amorphous InGaZnO$_4$ generated with a cooling rate of 3 K/ps, In atom (with a share of the trapped electrons; neighbours O at 2.24, 2.29 and 2.39 Å; nearest metal Zn at 3.03 Å; 4.14 Å from the defect) at interstitial H (charge -1; as a hydroxyl; nearest metals Ga at 2.4 Å, Ga at 2.4 Å, Zn at 2.6 Å, Ga at 3.2 Å and Ga at 3.3 Å)
functional: r²SCAN ΔSCF
remark: not checked against measurements; a learned potential made the glass; it may ionize in a larger cell; metals trap two of the electrons, and in HSE06 such forms are almost never as stable as charge +1; without the cell's charged background, about 0.2 eV higher per unit of positive charge
core-level In 3d binding-energy shift (relative to its element's mean in the defect-free film): -0.82 eV

amorphous indium zinc oxide with an atomic In:Zn ratio of 2:1, In atom (neighbours O at 2.10, 2.12, 2.15, 2.29 and 2.58 Å; H at 1.99 Å; nearest metal In at 3.25 Å; 1.99 Å from the defect) at interstitial H (charge -1; as H on metal; nearest metals In at 2.0 Å, In at 2.1 Å, In at 2.8 Å, In at 3.0 Å and Zn at 3.0 Å)
functional: LAK ΔSCF on r²SCAN geometries
remark: not checked against measurements; a learned potential made the glass; usually not the lowest form at this charge; includes a lasting rearrangement of the glass; without the cell's charged background, about 0.2 eV higher per unit of positive charge
core-level In 3d binding-energy shift (relative to its element's mean in the defect-free film): -0.09 eV